First-principles data

Task: estimate the ωB97M-V//PBE0-D3(BJ) result for the gas-phase reaction InH3(NH3) → InH3 + NH3 (remark: this method missed its lab check).
Answer: bond dissociation energy at 298 K (as an enthalpy) 71.9 kJ/mol, Gibbs free energy of reaction at 298 K and 1 bar 36 kJ/mol, Gibbs free energy of reaction at 500 K and 1 bar 12 kJ/mol and Gibbs free energy of reaction at 700 K and 1 bar -12 kJ/mol

Task: estimate the ωB97M-V//PBE0-D3(BJ) result for the gas-phase reaction Sn(CH2Ph)Cl3 → SnCl3 + CH2Ph.
Answer: bond dissociation energy at 298 K (as an enthalpy) 233.2 kJ/mol, Gibbs free energy of reaction at 298 K and 1 bar 179 kJ/mol, Gibbs free energy of reaction at 500 K and 1 bar 140 kJ/mol and Gibbs free energy of reaction at 700 K and 1 bar 99 kJ/mol

Task: estimate the ωB97M-V//PBE0-D3(BJ) result for the gas-phase reaction PdMe2(tmeda) → PdMe(tmeda) + Me (tmeda: tetramethylethylenediamine) (remark: not checked against measurements).
Answer: bond dissociation energy at 298 K (as an enthalpy) 254.2 kJ/mol, Gibbs free energy of reaction at 298 K and 1 bar 200 kJ/mol, Gibbs free energy of reaction at 500 K and 1 bar 163 kJ/mol and Gibbs free energy of reaction at 700 K and 1 bar 126 kJ/mol

Task: estimate the PBE0-D3(BJ) result for the gas-phase reaction GaCpMe2 → GaCpMe + Me (remark: not checked against measurements).
Answer: bond dissociation energy at 298 K (as an enthalpy) 300.4 kJ/mol and ΔS of reaction at T = 298 K and p = 1 bar 165 J/(mol K)